DFT results

Ti4V2CN5 [P3m1] by PET-OMAD-S (machine-learned potential) → elastic stiffness c44 105.3 GPa, Poisson's ratio (Hill) 0.266, v_L (polycrystal) 9.033 km s⁻¹, transverse acoustic velocity v_T in polycrystalline form 5.101 km s⁻¹, Debye temperature derived from elastic moduli 811.5 K
GeBiTe3 [R-3] by PET-OMat-S+D3(BJ) (machine-learned potential) → elastic stiffness c44 14.48 GPa, Poisson's ratio (Hill) 0.279
tetragonal Ta2Mo3 [#139] by SevenNet-0 (machine-learned potential) → elastic stiffness c44 41.64 GPa, Poisson's ratio (Hill) 0.416, v_L (polycrystal) 4.747 km s⁻¹, transverse acoustic velocity v_T in polycrystalline form 1.804 km s⁻¹, Debye temperature derived from elastic moduli 238.0 K
tetragonal Ta3W2Ni [#123] by SevenNet-l3i5 (machine-learned potential) → elastic stiffness c44 71.07 GPa, Poisson's ratio (Hill) 0.391, v_L (polycrystal) 4.382 km s⁻¹, transverse acoustic velocity v_T in polycrystalline form 1.855 km s⁻¹, Debye temperature derived from elastic moduli 246.3 K